Simulation summary

Compound; Case; Method; Remark; Result
gaseous SeCl(NCO); name: chloro(isocyanato)selenium; G0W0@ωB97X-D3(BJ)//ωB97X-D3(BJ); not checked against measurements; "vertical ionization energy from occupied level 9 (counted from the HOMO, degenerate levels as one) 22.9 eV; vertical ionization energy from occupied level 10 (counted from the HOMO, degenerate levels as one) 26.6 eV; vertical ionization energy from occupied level 11 (counted from the HOMO, degenerate levels as one) 29.8 eV; vertical ionization energy from occupied level 12 (counted from the HOMO, degenerate levels as one) 34.5 eV"
an adatom of Cr on free-standing monolayer 1T-HfS2; -; HSE06; such values missed their lab check; "acceptor level (0/1−) above Ev 2.22 eV; acceptor level (0/1−) below Ec -0.04 eV; ε(0/-1) vs. vacuum -4.84 eV"
CH2C(CH2)NCHCHN* on Al-terminated NiAl(100); -; r²SCAN+rVV10//rev-vdW-DF2; the same calculation in rev-vdW-DF2 missed its lab check; formation energy E_f with respect to gaseous CH4, NH3 and H2 3.81 eV
ZrO2 on Al2O3 (both amorphous); "O vacancy (charge +2; 5.6 Å into the amorphous ZrO2 from the interface; nearest its centre are O at 1.7 Å, Zr at 2.5 Å and O at 2.6 Å) in a stack"; PBEsol on HSE06 geometries; "atoms' shifts narrowly missed their lab check; one small model of the interface; includes a wider rearrangement of the stack"; "defect-induced O 1s core-level binding-energy shift without final-state effects, for an individual atom 2.9 Å from the defect centre 0.25 eV; defect-induced O 1s core-level binding-energy shift without final-state effects, for an individual atom 3.1 Å from the defect centre 0.09 eV; defect-induced Zr 3d core-level binding-energy shift without final-state effects, for an individual atom 3.2 Å from the defect centre 0.26 eV; defect-induced O 1s core-level binding-energy shift without final-state effects, for an individual atom 3.3 Å from the defect centre 0.30 eV; defect-induced O 1s core-level binding-energy shift without final-state effects, for an individual atom 3.4 Å from the defect centre 0.16 eV; defect-induced O 1s core-level binding-energy shift without final-state effects, for an individual atom 3.5 Å from the defect centre 0.13 eV"